Calculated properties

At the r2SCAN level, the (010) surface of Ba3SiI2 (Fddd) (10.4 Å film) shows an electron affinity of 2.04 eV.
At the PBEsol level, the KLuO2(11-20) surface (P63/mmc) (5.0 Å film) shows an electron affinity of 1.46 eV.
At the PBEsol+D3 level, the K2SCl6(001) surface (C2/m) (11.1 Å film) shows an electron affinity of 4.25 eV.
According to r2SCAN, the (11-20) surface of LaPtBi (P63mc) (4.7 Å film) has an electron affinity of 3.61 eV.
At the HSEsol level, a nanosheet of GdSI (Pmmn) (1 layer) shows an electron affinity of 3.86 eV.
According to HSE06, the Cs2PdTe2(010) surface (Immm) (8.2 Å film) has an electron affinity of 2.50 eV.
At the optPBE-vdW level, the BaBi2O6(010) surface (Fddd) (6.1 Å film) shows an electron affinity of 5.08 eV.
At the BLYP level, the YAsO(100) surface (Imm2) (3.9 Å film) shows an electron affinity of 3.33 eV.
According to r2SCAN+D3(BJ)-ATM, the baria(10-10) surface (P63/mmc) (7.8 Å film) has an electron affinity of 0.82 eV. Experimentally, BaO (Fm-3m) has an electron affinity of 1 eV (single crystal, approximate value, optical).
According to HISS, the BaVSn2F8(010) surface (P-1) (11.0 Å film) has an electron affinity of 2.01 eV.
According to HISS+SOC, the SrRhO6I(11-20) surface (P312) (5.2 Å film) has an electron affinity of 4.10 eV.
According to optB88-vdW, the (100) surface of CdHg2S3 (I-4m2) (4.1 Å film) has an electron affinity of 4.22 eV.